Computed values

crystal	symmetry	functional	theoretical VBM–CBM gap [eV]
Ca₂PdSi₃	Fmmm	r²SCAN	0.0
CaCo₄P₂	P4₂/mnm	r²SCAN	0.0
Ca₃BN₃	P4/mmm	GW (G0W0@r²SCAN)	1.7
CdBiSb	P-1	r²SCAN+rVV10	0.0
Ga2GeBr6Cl2	P-3	HSE06	3.6
Na3AlAs2	Ibam	HSE06	1.6
YWO4Br	C2/m	HSE06	3.3
CsAuNpTe₃	Cmcm	r²SCAN+rVV10	0.6